DFT results

[r2SCAN meta-GGA] monoclinic Sr2PdMoO6 (space group No. 12): average volume per atom = 14 Å³/atom
[r2SCAN meta-GGA] tetragonal LaMnCuSi2 (space group No. 119): average volume per atom = 18 Å³/atom
[r2SCAN shifted to the HSE06 gap] triclinic AuSbF6 (space group No. 2): refractive index at 589 nm for light polarized at 47° to a = 1.56, index of refraction at 27° to the b-axis for a wavelength of 589 nm = 1.57, n(589 nm) at 29° from c = 1.62
[r2SCAN with spin–orbit coupling] triclinic C17H14O6S (space group No. 2): r2SCAN Eg w/ SOC = 2.84 eV
[r2SCAN meta-GGA] IrGe2 (space group Fm-3m): 11 component of the elastic stiffness tensor in Voigt notation = 187 GPa, 12 component of the elastic stiffness tensor in Voigt notation = 143 GPa, 44 component of the elastic stiffness tensor in Voigt notation = 27.4 GPa
[r2SCAN meta-GGA] orthorhombic Y8Rh3Pt2 (space group No. 65): Y–Rh nearest-neighbor distance = 2.93 Å, Y–Pt nearest-neighbor distance = 2.96 Å
[r2SCAN meta-GGA] orthorhombic LaPt5Si3 (space group No. 63): average volume per atom = 17 Å³/atom
[r2SCAN meta-GGA] monoclinic Y3Pt2Si4 (space group No. 12): total DOS at the Fermi energy calculated with SOC = 0.41 per eV per atom, cohesive energy Ec including the spin-orbit interaction = 5.71 eV atom⁻¹
[r2SCAN meta-GGA] Ti2BiN (space group P63/mmc): resistivity × MFP, worst axis = 15.6 ×10⁻¹⁶ Ω m²
[r2SCAN meta-GGA] La3CoGe (space group P21/m): plasma frequency ωp = 2.48 eV, RMS Fermi velocity = 2.73 ×10⁵ m/s, figure of merit ρ0λ = 23.2 ×10⁻¹⁶ Ω m², plasma frequency along the direction where it is lowest = 1.95 eV, largest intraband plasma frequency = 3.12 eV, product of bulk resistivity and mean free path (ρ0λ) along the optimal axis = 15.8 ×10⁻¹⁶ Ω m²
[r2SCAN meta-GGA] monoclinic Ca8CuN2 (space group No. 12): bulk modulus B0 = 32 GPa
[r2SCAN+U] trigonal CeCrSbO6 (space group No. 163): heat of formation = -2.5 eV atom⁻¹